Simulation summary

| Formula | Case | Theory | Remark | Result |
|---|---|---|---|---|
| SiH₃Cl(a) → SiH₂Cl(a) + H(a) on Si-terminated TaSi₂(101̄2) predosed to a coverage of 7.9 Br atoms/nm² | supercell area of 1.53 nm² | rev-vdW-DF2 | the layer has a lower arrangement that the search missed; the surface itself rearranges; may include a further rebuilding of the surface | d(Si–H) at the transition state for the bond being cleaved 1.99 Å; magnitude of the imaginary vibrational wavenumber at the saddle point, slab kept rigid 146 cm^-1; total net Bader charge of the adsorbed species in the TS geometry -0.38 e; ZPE(TS) − ZPE(reactant state) -0.03 eV |
| reaction Si2H6* + F* → SiH3SiH2* + HF* on Si-terminated MnP-type RhSi(011) (axes b < a < c) precovered with 10.1 F per nm² | supercell area of 1.58 nm² | rev-vdW-DF2 | the layer has a lower arrangement that the search missed; the barrier may be too high, as the path starts above the reactants' lowest state; the surface itself rearranges; the layer rearranges into a lower form than its reference; may include a further rebuilding of the surface; a lower path, on which other bonds change too, may exist | d(Si–H) at the transition state for the bond being cleaved 2.20 Å; TS H···F distance (bond formation) 1.14 Å; magnitude of the imaginary vibrational wavenumber at the saddle point, slab kept rigid 512 cm^-1; total net Bader charge of the adsorbed species in the TS geometry 0.01 e; ZPE(TS) − ZPE(reactant state) -0.09 eV |
| cleavage of SiH₄* into SiH₃* and H* on the (111) face of Ni/Si-terminated NiSi predosed with 1.9 Me-amd per square nanometre | 1.54 nm² cell, Me-amd: N,N'-dimethylacetamidinate | rev-vdW-DF2 | the search may have missed a lower arrangement of the layer | d(Si–H) at the transition state for the bond being cleaved 2.05 Å; magnitude of the imaginary vibrational wavenumber at the saddle point, slab kept rigid 480 cm^-1; total net Bader charge of the adsorbed species in the TS geometry -0.14 e; ZPE(TS) − ZPE(reactant state) -0.04 eV |
| dissociation of adsorbed SiHCl₃ into SiCl₃* and H* on Si-terminated NiSi₂(111) bearing 1.7 PF₃ per nm² | supercell area of 1.15 nm² | rev-vdW-DF2 | - | d(Si–H) at the transition state for the bond being cleaved 1.59 Å; magnitude of the imaginary vibrational wavenumber at the saddle point, slab kept rigid 143 cm^-1; total net Bader charge of the adsorbed species in the TS geometry -0.35 e; ZPE(TS) − ZPE(reactant state) -0.08 eV |